Computed values

We ran r2SCAN-D4//ωB97X-D3(BJ) on the gas-phase electron-impact dissociative ionization Ru(C₆H₆)₂ + e⁻ → C₆H₆⁺ + Ru(C₆H₆) + 2e⁻ (remark: not checked against measurements) and found that its 0 K thermochemical threshold energy is 11.06 eV.
We ran r2SCAN-D4//ωB97X-D3(BJ) on the gas-phase dissociative electron attachment e⁻ + IrCp(CO)(OH2) → IrCp(CO)⁻ + H2O (remark: not checked against measurements) and found that its 0 K thermochemical threshold energy is -0.85 eV.
We ran B2GP-PLYP-D3(BJ)//ωB97X-D3(BJ) on the gas-phase dissociative electron attachment e⁻ + 2-C4F6 → CF3CC⁻ + CF3 (parent molecule: hexafluoro-2-butyne) (remark: not checked against measurements) and found that its 0 K thermochemical threshold energy is 1.29 eV.
We ran ωB97M-V//ωB97X-D3(BJ) on the gas-phase dissociative ionization e⁻ + In(NEtMe)2 → In(NEtMe)⁺ + NEtMe + 2 e⁻ (remark: not checked against measurements) and found that its 0 K thermochemical threshold energy is 7.43 eV.
We ran r2SCAN-D4//ωB97X-D3(BJ) on the gas-phase ion-pair dissociation e⁻ + GeOF₂ → GeF₂⁺ + O⁻ + e⁻ (remark: not checked against measurements) and found that its 0 K thermochemical threshold energy is 12.93 eV.
When TaCl₃⁻ formation through loss of neutral OH in DEA to gaseous TaCl₃(OH) is calculated with B2GP-PLYP-D3(BJ)//ωB97X-D3(BJ) (remark: not checked against measurements; a ground state's spin is unsure), the 0 K thermochemical threshold energy is 3.68 eV.
We ran B2GP-PLYP-D3(BJ)//ωB97X-D3(BJ) on the gas-phase dissociative electron attachment e⁻ + Co(MeCp)(CO)2 → Co(MeCp)(CO)⁻ + CO (remark: not checked against measurements; the double hybrid and the other functionals disagree) and found that its 0 K thermochemical threshold energy is 2.34 eV.
We ran ωB97M-V//ωB97X-D3(BJ) on the gas-phase dissociative electron attachment e⁻ + SiH2(NMe2) → SiH(NMe2)⁻ + H (remark: not checked against measurements) and found that its 0 K thermochemical threshold energy is 2.05 eV.
We ran ωB97M-V//ωB97X-D3(BJ) on the gas-phase dissociative electron attachment e⁻ + AsOBr3 → AsOBr2⁻ + Br (remark: not checked against measurements) and found that its 0 K thermochemical threshold energy is -2.14 eV.
When the reaction AlH(OH)₂(g) + e⁻ → Al(OH)₂⁺(g) + H(g) + 2e⁻ is calculated with r2SCAN-D4//ωB97X-D3(BJ) (remark: not checked against measurements; a structure keeps a stray imaginary mode), the 0 K thermochemical threshold energy is 10.87 eV.
When Br⁻ production by DEA to gas-phase CF₂Br with CF₂ as the neutral fragment is calculated with B2GP-PLYP-D3(BJ)//ωB97X-D3(BJ) (remark: not checked against measurements), the 0 K thermochemical threshold energy is -1.80 eV.
When the gas-phase electron-impact dissociative ionization CH₃CHF + e⁻ → CH₃CH⁺ (rearranged) + F + 2e⁻ (parent molecule: 1-fluoroethyl radical) is calculated with CCSD(T)//ωB97X-D3(BJ) (remark: not checked against measurements), the 0 K thermochemical threshold energy is 12.55 eV.
We ran ωB97M-V//ωB97X-D3(BJ) on the gas-phase dissociative ionization e⁻ + GeOF2 → GeOF⁺ + F + 2 e⁻ (remark: not checked against measurements) and found that its 0 K thermochemical threshold energy is 14.79 eV.
When the gas-phase dissociative electron attachment e⁻ + TeH(NEtMe) → Te(NEtMe) + H⁻ is calculated with ωB97M-V//ωB97X-D3(BJ) (remark: not checked against measurements), the 0 K thermochemical threshold energy is 1.75 eV.
We ran B2GP-PLYP-D3(BJ)//ωB97X-D3(BJ) on the gas-phase dissociative electron attachment e⁻ + TiClBr → TiBr⁻ + Cl (remark: not checked against measurements) and found that its 0 K thermochemical threshold energy is 3.86 eV.
When the reaction AlH(OH)(g) + e⁻ → Al(OH)⁺(g) + H(g) + 2e⁻ is calculated with CCSD(T)//ωB97X-D3(BJ) (remark: not checked against measurements), the 0 K thermochemical threshold energy is 10.42 eV.